Simulation summary

NiAgIn4 (P4/mmm), at 3 GPa
functional: PET-OMat-S (machine-learned potential)
remark: without LO-TO splitting
maximum zone-center phonon frequency (no LO-TO splitting): 191 cm-1